Calculated properties

gaseous GeH(OH), name: hydrido(hydroxo)germanium
functional: binary-encounter-Bethe (BEB) theory on Hartree-Fock orbitals with an ωB97M-V threshold
remark: not checked against measurements
rate coefficient for ionization by electron impact (Maxwell–Boltzmann distribution, k_BT_e = 2 eV): 2.6e-16 m³/s
rate coefficient for ionization by electron impact (Maxwell–Boltzmann distribution, k_BT_e = 3 eV): 1.8e-15 m³/s
rate coefficient for ionization by electron impact (Maxwell–Boltzmann distribution, k_BT_e = 5 eV): 9.8e-15 m³/s
rate coefficient for ionization by electron impact (Maxwell–Boltzmann distribution, k_BT_e = 10 eV): 4.5e-14 m³/s

gaseous BeS, name: beryllium monosulfide
functional: binary-encounter-Bethe (BEB) theory on Hartree-Fock orbitals with an ωB97M-V threshold
remark: not checked against measurements
rate coefficient for ionization by electron impact (Maxwell–Boltzmann distribution, k_BT_e = 2 eV): 6.4e-16 m³/s
rate coefficient for ionization by electron impact (Maxwell–Boltzmann distribution, k_BT_e = 3 eV): 4e-15 m³/s
rate coefficient for ionization by electron impact (Maxwell–Boltzmann distribution, k_BT_e = 5 eV): 1.9e-14 m³/s
rate coefficient for ionization by electron impact (Maxwell–Boltzmann distribution, k_BT_e = 10 eV): 7.4e-14 m³/s

gaseous Al(MeCp)Me, name: methyl(methylcyclopentadienyl)aluminium
functional: binary-encounter-Bethe (BEB) theory on Hartree-Fock orbitals with an ωB97M-V threshold
remark: not checked against measurements
rate coefficient for ionization by electron impact (Maxwell–Boltzmann distribution, k_BT_e = 2 eV): 1.9e-15 m³/s
rate coefficient for ionization by electron impact (Maxwell–Boltzmann distribution, k_BT_e = 3 eV): 8.8e-15 m³/s
rate coefficient for ionization by electron impact (Maxwell–Boltzmann distribution, k_BT_e = 5 eV): 3.9e-14 m³/s
rate coefficient for ionization by electron impact (Maxwell–Boltzmann distribution, k_BT_e = 10 eV): 1.6e-13 m³/s

gaseous PbCl2, name: lead dichloride
functional: binary-encounter-Bethe (BEB) theory on Hartree-Fock orbitals with an ωB97M-V threshold
remark: not checked against measurements; too low, as an outer core shell is left out
rate coefficient for ionization by electron impact (Maxwell–Boltzmann distribution, k_BT_e = 2 eV): 2.7e-16 m³/s
rate coefficient for ionization by electron impact (Maxwell–Boltzmann distribution, k_BT_e = 3 eV): 2.5e-15 m³/s
rate coefficient for ionization by electron impact (Maxwell–Boltzmann distribution, k_BT_e = 5 eV): 1.6e-14 m³/s
rate coefficient for ionization by electron impact (Maxwell–Boltzmann distribution, k_BT_e = 10 eV): 8.2e-14 m³/s

gaseous Si(NMe2)2(OEt), name: bis(dimethylamido)(ethoxo)silicon
functional: binary-encounter-Bethe (BEB) theory on Hartree-Fock orbitals with an ωB97M-V threshold
remark: not checked against measurements
rate coefficient for ionization by electron impact (Maxwell–Boltzmann distribution, k_BT_e = 2 eV): 9.5e-16 m³/s
rate coefficient for ionization by electron impact (Maxwell–Boltzmann distribution, k_BT_e = 3 eV): 5.6e-15 m³/s
rate coefficient for ionization by electron impact (Maxwell–Boltzmann distribution, k_BT_e = 5 eV): 3.2e-14 m³/s
rate coefficient for ionization by electron impact (Maxwell–Boltzmann distribution, k_BT_e = 10 eV): 1.6e-13 m³/s

gaseous HfCl(OMe), name: chloro(methoxo)hafnium
functional: binary-encounter-Bethe (BEB) theory on Hartree-Fock orbitals with an ωB97M-V threshold
remark: not checked against measurements; Hartree-Fock's electronic state may differ from DFT's; the spin-orbit correction may lower a closed shell slightly too much
rate coefficient for ionization by electron impact (Maxwell–Boltzmann distribution, k_BT_e = 2 eV): 9.8e-16 m³/s
rate coefficient for ionization by electron impact (Maxwell–Boltzmann distribution, k_BT_e = 3 eV): 5.2e-15 m³/s
rate coefficient for ionization by electron impact (Maxwell–Boltzmann distribution, k_BT_e = 5 eV): 2.4e-14 m³/s
rate coefficient for ionization by electron impact (Maxwell–Boltzmann distribution, k_BT_e = 10 eV): 1e-13 m³/s

gaseous InHI2, name: hydridodiiodoindium
functional: binary-encounter-Bethe (BEB) theory on Hartree-Fock orbitals with an ωB97M-V threshold
remark: not checked against measurements
rate coefficient for ionization by electron impact (Maxwell–Boltzmann distribution, k_BT_e = 2 eV): 7.4e-16 m³/s
rate coefficient for ionization by electron impact (Maxwell–Boltzmann distribution, k_BT_e = 3 eV): 5.4e-15 m³/s
rate coefficient for ionization by electron impact (Maxwell–Boltzmann distribution, k_BT_e = 5 eV): 3e-14 m³/s
rate coefficient for ionization by electron impact (Maxwell–Boltzmann distribution, k_BT_e = 10 eV): 1.3e-13 m³/s

gaseous HfCl3(NiPr2), name: trichloro(diisopropylamido)hafnium
functional: binary-encounter-Bethe (BEB) theory on Hartree-Fock orbitals with an ωB97M-V threshold
remark: not checked against measurements; Hartree-Fock's electronic state may differ from DFT's
rate coefficient for ionization by electron impact (Maxwell–Boltzmann distribution, k_BT_e = 2 eV): 4.7e-16 m³/s
rate coefficient for ionization by electron impact (Maxwell–Boltzmann distribution, k_BT_e = 3 eV): 4.4e-15 m³/s
rate coefficient for ionization by electron impact (Maxwell–Boltzmann distribution, k_BT_e = 5 eV): 3.3e-14 m³/s
rate coefficient for ionization by electron impact (Maxwell–Boltzmann distribution, k_BT_e = 10 eV): 1.9e-13 m³/s

gaseous Si(allyl)(OMe)3, name: (allyl)trimethoxysilane
functional: binary-encounter-Bethe (BEB) theory on Hartree-Fock orbitals with an ωB97M-V threshold
remark: not checked against measurements
rate coefficient for ionization by electron impact (Maxwell–Boltzmann distribution, k_BT_e = 2 eV): 3.6e-16 m³/s
rate coefficient for ionization by electron impact (Maxwell–Boltzmann distribution, k_BT_e = 3 eV): 3.1e-15 m³/s
rate coefficient for ionization by electron impact (Maxwell–Boltzmann distribution, k_BT_e = 5 eV): 2.2e-14 m³/s
rate coefficient for ionization by electron impact (Maxwell–Boltzmann distribution, k_BT_e = 10 eV): 1.3e-13 m³/s

gaseous Mo(C2H4)(CO)3, name: tricarbonyl(ethylene)molybdenum
functional: binary-encounter-Bethe (BEB) theory on Hartree-Fock orbitals with an ωB97M-V threshold
remark: not checked against measurements; Hartree-Fock's electronic state may differ from DFT's
rate coefficient for ionization by electron impact (Maxwell–Boltzmann distribution, k_BT_e = 2 eV): 9.8e-16 m³/s
rate coefficient for ionization by electron impact (Maxwell–Boltzmann distribution, k_BT_e = 3 eV): 5.5e-15 m³/s
rate coefficient for ionization by electron impact (Maxwell–Boltzmann distribution, k_BT_e = 5 eV): 2.8e-14 m³/s
rate coefficient for ionization by electron impact (Maxwell–Boltzmann distribution, k_BT_e = 10 eV): 1.3e-13 m³/s

gaseous InMe(OMe), name: methoxo(methyl)indium
functional: binary-encounter-Bethe (BEB) theory on Hartree-Fock orbitals with an ωB97M-V threshold
remark: not checked against measurements
rate coefficient for ionization by electron impact (Maxwell–Boltzmann distribution, k_BT_e = 2 eV): 5.1e-16 m³/s
rate coefficient for ionization by electron impact (Maxwell–Boltzmann distribution, k_BT_e = 3 eV): 3.1e-15 m³/s
rate coefficient for ionization by electron impact (Maxwell–Boltzmann distribution, k_BT_e = 5 eV): 1.7e-14 m³/s
rate coefficient for ionization by electron impact (Maxwell–Boltzmann distribution, k_BT_e = 10 eV): 8.1e-14 m³/s

gaseous In(CH2tBu)Cl2, name: dichloro(neopentyl)indium
functional: binary-encounter-Bethe (BEB) theory on Hartree-Fock orbitals with an ωB97M-V threshold
remark: not checked against measurements
rate coefficient for ionization by electron impact (Maxwell–Boltzmann distribution, k_BT_e = 2 eV): 3.3e-16 m³/s
rate coefficient for ionization by electron impact (Maxwell–Boltzmann distribution, k_BT_e = 3 eV): 3.3e-15 m³/s
rate coefficient for ionization by electron impact (Maxwell–Boltzmann distribution, k_BT_e = 5 eV): 2.5e-14 m³/s
rate coefficient for ionization by electron impact (Maxwell–Boltzmann distribution, k_BT_e = 10 eV): 1.4e-13 m³/s

gaseous Ru(CO)3(CNMe), name: tricarbonyl(methyl isocyanide)ruthenium
functional: binary-encounter-Bethe (BEB) theory on Hartree-Fock orbitals with an ωB97M-V threshold
remark: not checked against measurements; Hartree-Fock's electronic state may differ from DFT's
rate coefficient for ionization by electron impact (Maxwell–Boltzmann distribution, k_BT_e = 2 eV): 8.6e-16 m³/s
rate coefficient for ionization by electron impact (Maxwell–Boltzmann distribution, k_BT_e = 3 eV): 4.9e-15 m³/s
rate coefficient for ionization by electron impact (Maxwell–Boltzmann distribution, k_BT_e = 5 eV): 2.6e-14 m³/s
rate coefficient for ionization by electron impact (Maxwell–Boltzmann distribution, k_BT_e = 10 eV): 1.3e-13 m³/s

gaseous SnCp(OH), name: (cyclopentadienyl)(hydroxo)tin
functional: binary-encounter-Bethe (BEB) theory on Hartree-Fock orbitals with an ωB97M-V threshold
remark: not checked against measurements
rate coefficient for ionization by electron impact (Maxwell–Boltzmann distribution, k_BT_e = 2 eV): 9.1e-16 m³/s
rate coefficient for ionization by electron impact (Maxwell–Boltzmann distribution, k_BT_e = 3 eV): 5.6e-15 m³/s
rate coefficient for ionization by electron impact (Maxwell–Boltzmann distribution, k_BT_e = 5 eV): 2.9e-14 m³/s
rate coefficient for ionization by electron impact (Maxwell–Boltzmann distribution, k_BT_e = 10 eV): 1.3e-13 m³/s

gaseous ZnH(NEt2), name: (diethylamido)hydridozinc
functional: binary-encounter-Bethe (BEB) theory on Hartree-Fock orbitals with an ωB97M-V threshold
remark: not checked against measurements
rate coefficient for ionization by electron impact (Maxwell–Boltzmann distribution, k_BT_e = 2 eV): 6.4e-16 m³/s
rate coefficient for ionization by electron impact (Maxwell–Boltzmann distribution, k_BT_e = 3 eV): 3.9e-15 m³/s
rate coefficient for ionization by electron impact (Maxwell–Boltzmann distribution, k_BT_e = 5 eV): 2.2e-14 m³/s
rate coefficient for ionization by electron impact (Maxwell–Boltzmann distribution, k_BT_e = 10 eV): 1.1e-13 m³/s

gaseous FeCl(CO), name: carbonylchloroiron
functional: binary-encounter-Bethe (BEB) theory on Hartree-Fock orbitals with an ωB97M-V threshold
remark: not checked against measurements; Hartree-Fock's electronic state may differ from DFT's
rate coefficient for ionization by electron impact (Maxwell–Boltzmann distribution, k_BT_e = 2 eV): 1.9e-16 m³/s
rate coefficient for ionization by electron impact (Maxwell–Boltzmann distribution, k_BT_e = 3 eV): 1.5e-15 m³/s
rate coefficient for ionization by electron impact (Maxwell–Boltzmann distribution, k_BT_e = 5 eV): 1e-14 m³/s
rate coefficient for ionization by electron impact (Maxwell–Boltzmann distribution, k_BT_e = 10 eV): 5.5e-14 m³/s

gaseous Bi(vinyl), name: vinylbismuth
functional: binary-encounter-Bethe (BEB) theory on Hartree-Fock orbitals with an ωB97M-V threshold
remark: not checked against measurements
rate coefficient for ionization by electron impact (Maxwell–Boltzmann distribution, k_BT_e = 2 eV): 1e-15 m³/s
rate coefficient for ionization by electron impact (Maxwell–Boltzmann distribution, k_BT_e = 3 eV): 5.5e-15 m³/s
rate coefficient for ionization by electron impact (Maxwell–Boltzmann distribution, k_BT_e = 5 eV): 2.5e-14 m³/s
rate coefficient for ionization by electron impact (Maxwell–Boltzmann distribution, k_BT_e = 10 eV): 9.6e-14 m³/s

gaseous HfF3(NMe2), name: (dimethylamido)trifluorohafnium
functional: binary-encounter-Bethe (BEB) theory on Hartree-Fock orbitals with an ωB97M-V threshold
remark: not checked against measurements; Hartree-Fock's electronic state may differ from DFT's
rate coefficient for ionization by electron impact (Maxwell–Boltzmann distribution, k_BT_e = 2 eV): 2.2e-16 m³/s
rate coefficient for ionization by electron impact (Maxwell–Boltzmann distribution, k_BT_e = 3 eV): 1.6e-15 m³/s
rate coefficient for ionization by electron impact (Maxwell–Boltzmann distribution, k_BT_e = 5 eV): 1.1e-14 m³/s
rate coefficient for ionization by electron impact (Maxwell–Boltzmann distribution, k_BT_e = 10 eV): 6.9e-14 m³/s

gaseous NbEtCl4, name: tetrachloro(ethyl)niobium
functional: binary-encounter-Bethe (BEB) theory on Hartree-Fock orbitals with an ωB97M-V threshold
remark: not checked against measurements; Hartree-Fock's electronic state may differ from DFT's
rate coefficient for ionization by electron impact (Maxwell–Boltzmann distribution, k_BT_e = 2 eV): 2.9e-16 m³/s
rate coefficient for ionization by electron impact (Maxwell–Boltzmann distribution, k_BT_e = 3 eV): 3e-15 m³/s
rate coefficient for ionization by electron impact (Maxwell–Boltzmann distribution, k_BT_e = 5 eV): 2.4e-14 m³/s
rate coefficient for ionization by electron impact (Maxwell–Boltzmann distribution, k_BT_e = 10 eV): 1.4e-13 m³/s

gaseous TeHF, name: fluorohydridotellurium
functional: binary-encounter-Bethe (BEB) theory on Hartree-Fock orbitals with an ωB97M-V threshold
remark: not checked against measurements
rate coefficient for ionization by electron impact (Maxwell–Boltzmann distribution, k_BT_e = 2 eV): 3e-16 m³/s
rate coefficient for ionization by electron impact (Maxwell–Boltzmann distribution, k_BT_e = 3 eV): 2e-15 m³/s
rate coefficient for ionization by electron impact (Maxwell–Boltzmann distribution, k_BT_e = 5 eV): 1.1e-14 m³/s
rate coefficient for ionization by electron impact (Maxwell–Boltzmann distribution, k_BT_e = 10 eV): 4.7e-14 m³/s

gaseous GeCl2Br2, name: dibromodichlorogermane
functional: binary-encounter-Bethe (BEB) theory on Hartree-Fock orbitals with an ωB97M-V threshold
remark: not checked against measurements
rate coefficient for ionization by electron impact (Maxwell–Boltzmann distribution, k_BT_e = 2 eV): 2.6e-16 m³/s
rate coefficient for ionization by electron impact (Maxwell–Boltzmann distribution, k_BT_e = 3 eV): 2.7e-15 m³/s
rate coefficient for ionization by electron impact (Maxwell–Boltzmann distribution, k_BT_e = 5 eV): 2e-14 m³/s
rate coefficient for ionization by electron impact (Maxwell–Boltzmann distribution, k_BT_e = 10 eV): 1.1e-13 m³/s

gaseous SO, name: sulfur monoxide
functional: binary-encounter-Bethe (BEB) theory on Hartree-Fock orbitals with an ωB97M-V threshold
remark: not checked against measurements
rate coefficient for ionization by electron impact (Maxwell–Boltzmann distribution, k_BT_e = 2 eV): 9.4e-17 m³/s
rate coefficient for ionization by electron impact (Maxwell–Boltzmann distribution, k_BT_e = 3 eV): 7.9e-16 m³/s
rate coefficient for ionization by electron impact (Maxwell–Boltzmann distribution, k_BT_e = 5 eV): 5.3e-15 m³/s
rate coefficient for ionization by electron impact (Maxwell–Boltzmann distribution, k_BT_e = 10 eV): 2.8e-14 m³/s

gaseous AlHF, name: fluorohydridoaluminium
functional: binary-encounter-Bethe (BEB) theory on Hartree-Fock orbitals with an ωB97M-V threshold
remark: not checked against measurements
rate coefficient for ionization by electron impact (Maxwell–Boltzmann distribution, k_BT_e = 2 eV): 2.8e-16 m³/s
rate coefficient for ionization by electron impact (Maxwell–Boltzmann distribution, k_BT_e = 3 eV): 1.7e-15 m³/s
rate coefficient for ionization by electron impact (Maxwell–Boltzmann distribution, k_BT_e = 5 eV): 8.3e-15 m³/s
rate coefficient for ionization by electron impact (Maxwell–Boltzmann distribution, k_BT_e = 10 eV): 3.6e-14 m³/s

gaseous C2F5CH=CH2, name: 3,3,4,4,4-pentafluoro-1-butene
functional: binary-encounter-Bethe (BEB) theory on Hartree-Fock orbitals with an ωB97M-V threshold
remark: not checked against measurements
rate coefficient for ionization by electron impact (Maxwell–Boltzmann distribution, k_BT_e = 2 eV): 6.4e-17 m³/s
rate coefficient for ionization by electron impact (Maxwell–Boltzmann distribution, k_BT_e = 3 eV): 6.9e-16 m³/s
rate coefficient for ionization by electron impact (Maxwell–Boltzmann distribution, k_BT_e = 5 eV): 6.2e-15 m³/s
rate coefficient for ionization by electron impact (Maxwell–Boltzmann distribution, k_BT_e = 10 eV): 4.6e-14 m³/s